Calculated properties

1. Mg2ZnO3 (C2/m), neutral O vacancy (next to 6 Mg), under -1% of biaxial strain in the (11-20) plane ({110} on the underlying cubic axes), 24-atom cell, from the pure elements: PBE+D3(BJ) (remark: doubtful: it includes the strain energy of another functional's geometry) energy of formation 6.9 eV
2. AlGaN<sub>2</sub> (R-3m): LDA computed bandgap energy 1.9 eV